Compound & Space group & Case & Method & Remark & Result \\
\hline
Ti4Ir3 & No. 176 & (10-10) surface plane, 12.9 Å film & PET-OMAD-S (machine-learned potential) & - & surface energy 2.51 J/m² \\
YAu2Ga2 & No. 139 & (1 0 0) surface plane, 6.0 Å film & r²SCAN+SOC & - & surface energy 1.24 J/m² \\
Sr4SnO6 & R-3c & - & optPBE-vdW & - & mean electron effective mass 0.35 electron masses \\
RhNiP & No. 129 & (1 0 0) surface plane, 3.5 Å film & HISS & doubtful & theoretical band gap 0.25 eV \\
Pt6AgSn & No. 123 & neutral Pt antisite on the Sn site, 32-atom cell & N12 & - & density of states within about 0.4 eV of the Fermi level 0.930 states/eV per atom \\
CaMnOS & No. 36 & (1 0 0) surface plane, 3.7 Å film & PET-OMat-S (machine-learned potential) & not the ground state; doubtful: the cells may differ in a second way, such as a distortion that only some of them made, so their differences needn't come from the stated change & surface energy 0.67 J/m² \\
Au8Ga2Sb & C2/m & - & PBEsol & - & formation energy -0.06 eV per atom \\
Si2CN4 & No. 41 & - & M06-SX & - & theoretical widest gap near the Fermi level 6.335 eV; theoretical gap between filled and empty levels 6.335 eV \\
Sc5In2Al & No. 139 & (1 0 0) surface plane, 4.5 Å film & r2SCAN & - & density of states within about 0.2 eV of the Fermi level 1.118 states/eV per atom \\
Hf2PdGe2 & P4/mbm & (100) surface, 13.1 Å film & mBEEF & - & density of states within about 0.2 eV of the Fermi level 0.510 states/eV per atom \\
RbNaHg2Br6 & No. 148 & (11-20) surface plane, 3.6 Å film & r2SCAN & doubtful: it includes the strain energy of another functional's geometry & surface energy 0.10 J/m² \\
Ag12InSn3 & P4/mmm & neutral Sn vacancy (site 2 of 2), 32-atom cell, from the pure elements & r²SCAN+SOC & doubtful: it includes the strain energy of another functional's geometry & formation energy 0.52 eV \\